First-principles data

formula; system; method; remark; result
a-HfO₂ functionalized with OH at 6.7 groups/nm²; Al atom (bonded to 3 C, and to O of the surface) of intact adsorbed AlEt3, coverage 0.84 per nm²; r2SCAN ΔSCF on r2SCAN+rVV10 geometries; "its lab check passed, but had no case like this; one small patch, and a learned potential made the glass; its calibration, in a metal, may not carry over"; core-level Al 2p3/2 binding energy (from the vacuum level of the adsorbate-free surface, calibrated to one measured line) 76.24 eV
a-In-Ga-O (cation ratio In:Ga = 1:1); "Ga atom (bonded to 5 O; to 6 O without the defect; 3.37 Å from the defect) at an O vacancy holding one H (charge -1; as H on metal; the missing O was bonded to 3 In and 1 Ga; nearest metals In at 2.0 Å, Ga at 2.1 Å, In at 2.2 Å, In at 2.4 Å and Ga at 3.2 Å)"; r2SCAN; "not checked against measurements; a learned potential made the glass; it may ionize in a larger cell; metals trap two of the electrons, and in HSE06 such forms are almost never as stable as charge +1; without the cell's charged background, about 0.2 eV higher per unit of positive charge; with the core hole its sign may differ"; "initial-state Ga 1s binding-energy shift (relative to its element's mean in the defect-free film) 0.17 eV; initial-state Ga 1s binding-energy shift (relative to the same atom without the defect) 0.04 eV"
the reaction CF* → C* + F* on Rh(111); -; optB88-vdW//rev-vdW-DF2; not checked against measurements; reaction energy (each species adsorbed separately) 0.41 eV
gaseous CH2Cl; name: chloromethyl radical; r2SCAN-D4//ωB97X-D3(BJ); -; adiabatic ionization energy 8.94 eV
a-In-Ga-O (cation ratio In:Ga = 1:2); Ga atom (bonded to 6 O at 1.89 to 2.28 Å), defect-free, quenched sample 2; HSE06 on r2SCAN geometries; "such values missed their lab check; a learned potential made the glass; the sign means little, as η is near 1"; quadrupole coupling C_Q of ⁷¹Ga 13.5 MHz
dried a-SiO₂ with strained, exposed Si sites and 1.4 free OH/nm²; MoOCl4 adsorbed, 1.45 nm² cell; rev-vdW-DF2//r2SCAN+rVV10; "not checked against measurements; one patch of a glass that a learned potential made; the slab has a lower form"; molecular adsorption energy (negative if bound) -0.71 eV
H loss from SiH₃* to give SiH₂* and H* on Si-terminated C49-TiSi₂(021) (a axis shortest, b axis longest); -; r2SCAN+rVV10//rev-vdW-DF2; the same calculation in rev-vdW-DF2 missed its lab check; activation barrier from the adsorbed reactant 0.63 eV
HF(ads) on diamond(111) with one C–H bond per topmost C atom; coverage 1.14 per nm², intact; HSE06-D3//r2SCAN+rVV10; not checked against measurements; adsorption energy (negative if bound) -0.11 eV